First-principles data

Within r²SCAN, the (11-20) surface of NiCuSb2 in P-3m1 (4.0 Å film) is found to have an electronic density of states near the Fermi level (within about 0.2 eV) of 0.503 states/eV per atom.
Al₂B₂Ru₃ in Cmmm, No. 65 was studied in vdW-DF3-opt2, where its electronic density of states near the Fermi level (within about 0.2 eV) equals 0.401 states/eV per atom.
A (101̄0)-oriented surface of AgGdSi in P6̄2m, No. 189 (18.1 Å thick film) was studied in GGA-PBEsol, where its electronic density of states near the Fermi level (within about 0.2 eV) equals 0.310 states/eV per atom, its spin polarization near EF equals 1.30 % and its max. atomic spin moment ms equals 6.996 Bohr magnetons.
Within GGA-PBEsol, Cr₂MnV in I4/mmm, No. 139 is found to have an electronic density of states near the Fermi level (within about 0.2 eV) of 0.681 states/eV per atom, a shear modulus (VRH average) of 123.3 GPa, a Young's modulus E in the Hill approximation of 321.1 GPa, a second-order elastic constant C11 of 426.6 GPa, a second-order elastic constant C12 of 236.3 GPa and a second-order elastic constant C13 of 149.9 GPa.
Within optB86b-vdW, BiCoZr₃ in P2₁/m, No. 11 is found to have an electronic density of states near the Fermi level (within about 0.2 eV) of 0.860 states/eV per atom.
The (010) surface of Mg3LaY2Ir3 in Amm2 (18.8 Å film) was studied in vdW-DF-C09, where its electronic density of states near the Fermi level (within about 0.2 eV) equals 0.461 states/eV per atom.
A (1 0 0)-oriented surface of BaGa₃Mg in I4̄m2, No. 119 (13.5 Å thick film) was studied in HISS, where its electronic density of states near the Fermi level (within about 0.2 eV) equals 0.368 states/eV per atom.
Within r²SCAN, the (11-20) surface of HfNbCSn in P-3m1 (4.9 Å film) is found to have an electronic density of states near the Fermi level (within about 0.2 eV) of 0.624 states/eV per atom.
NiP₂Zr in P4/nmm, No. 129 was studied in AM05, where its electronic density of states near the Fermi level (within about 0.2 eV) equals 0.442 states/eV per atom.
A (112̄0)-oriented surface of NSc₂Y in R3̄m, No. 166 (4.9 Å thick film) was studied in GGA-PBEsol, where its electronic density of states near the Fermi level (within about 0.2 eV) equals 1.311 states/eV per atom.
Within r²SCAN, a (110) slab of AlCuIrNi (approximately 8 Å thick, with Pt on the outermost Al sites) is found to have an electronic density of states near the Fermi level (within about 0.2 eV) of 0.961 states/eV per atom.
Within SOGGA, the (0001) surface of Mo2Cr in P-3m1 (5.3 Å film) is found to have an electronic density of states near the Fermi level (within about 0.2 eV) of 1.144 states/eV per atom.
A (101) film of TaAu (about 12 Å thick ({111} on the underlying cubic axes), with Zr for the outermost Ta) was studied in GAM, where its electronic density of states near the Fermi level (within about 0.2 eV) equals 0.878 states/eV per atom.
Within SCAN+rVV10, the (001) surface of Sc2SbS in Pnma (13.1 Å film) is found to have an electronic density of states near the Fermi level (within about 0.2 eV) of 0.850 states/eV per atom.
Within GGA-PBEsol, a (0 0 1)-oriented surface of Ba₄Ga in I4/m, No. 87 (12.5 Å thick film) is found to have an electronic density of states near the Fermi level (within about 0.2 eV) of 1.345 states/eV per atom.
A (1 0 0)-oriented surface of Cu₂Hf₂Pd in P4/mbm, No. 127 (13.6 Å thick film) was studied in vdW-DF-C09, where its electronic density of states near the Fermi level (within about 0.2 eV) equals 0.853 states/eV per atom.
Within r²SCAN, the (10-10) surface of ScAgSn in P63mc (7.9 Å film) is found to have an electronic density of states near the Fermi level (within about 0.2 eV) of 0.519 states/eV per atom.
Within HSE, a (1 1 0)-oriented surface of AgMgSr₂ in P4/mmm, No. 123 (8.3 Å thick film) (remark: doubtful) is found to have an electronic density of states near the Fermi level (within about 0.2 eV) of 0.646 states/eV per atom.
Within GGA-PBEsol, a (112̄0) slab of Al₂MgPt₄Y (with a thickness of about 9 Å, orientation given in the ordered crystal's own axes) is found to have an electronic density of states near the Fermi level (within about 0.2 eV) of 0.446 states/eV per atom.
Within GGA-PBEsol, a (0 0 1)-oriented surface of CrIr₄ in I4/m, No. 87 (3.8 Å thick film) is found to have an electronic density of states near the Fermi level (within about 0.2 eV) of 1.594 states/eV per atom, a spin polarization near EF of 15.81 % and a max. atomic spin moment ms of 2.143 Bohr magnetons.
Within r2SCAN+D3(BJ)-ATM, a (0 0 1)-oriented surface of MgY₂ in Cmcm, No. 63 (13.5 Å thick film) is found to have an electronic density of states near the Fermi level (within about 0.2 eV) of 1.264 states/eV per atom.
The (100) surface of Pd7In in I4/mmm (9.8 Å film) was studied in GGA-PBEsol, where its electronic density of states near the Fermi level (within about 0.2 eV) equals 1.310 states/eV per atom.
Within r²SCAN, a (100) film of BaZnAl3 (about 13 Å thick) (remark: doubtful) is found to have an electronic density of states near the Fermi level (within about 0.2 eV) of 0.425 states/eV per atom.
AgMnZn in P4/nmm, No. 129 was studied in optPBE-vdW, where its electronic density of states near the Fermi level (within about 0.2 eV) equals 0.575 states/eV per atom.
Within r2SCAN+SOC, HfMoN₄Ti₂ in P3̄m1, No. 164 is found to have an electronic density of states near the Fermi level (within about 0.2 eV) of 0.419 states/eV per atom.
Within r²SCAN, a (110) film of NaBa2RuO6 (about 12 Å thick) is found to have an electronic density of states near the Fermi level (within about 0.2 eV) of 0.396 states/eV per atom, a spin polarization near EF of 99.28 % and a max. atomic spin moment ms of 0.701 Bohr magnetons.
Within GGA-PBEsol, a (100) film of RuCoNiAl (about 7 Å thick, with Ir for the outermost Al) is found to have an electronic density of states near the Fermi level (within about 0.2 eV) of 1.558 states/eV per atom, a spin polarization near EF of -18.70 % and a max. atomic spin moment ms of 1.637 Bohr magnetons.
Within GGA-PBEsol, the (11-20) surface of PtCu2 in P-3m1 (6.7 Å film) is found to have an electronic density of states near the Fermi level (within about 0.2 eV) of 0.552 states/eV per atom.
Within r²SCAN, a (1 0 0)-oriented surface of Se₄SnY₅ in I4/m, No. 87 (9.2 Å thick film) (remark: doubtful) is found to have an electronic density of states near the Fermi level (within about 0.2 eV) of 0.363 states/eV per atom.
A (101) slab of CuTa (thickness ≈ 10 Å, indexed as {221} in the underlying cubic cell, Al substituted for the outermost Cu) was studied in HSE, where its electronic density of states near the Fermi level (within about 0.2 eV) equals 0.627 states/eV per atom.
A (1 0 0)-oriented surface of C₄Hf₅N in C2/m, No. 12 (18.7 Å thick film) was studied in HSE, where its electronic density of states near the Fermi level (within about 0.2 eV) equals 0.190 states/eV per atom.
A (1 0 0)-oriented surface of B₂CoLaRu in I4̄m2, No. 119 (7.5 Å thick film) was studied in GGA-PBEsol, where its electronic density of states near the Fermi level (within about 0.2 eV) equals 0.555 states/eV per atom.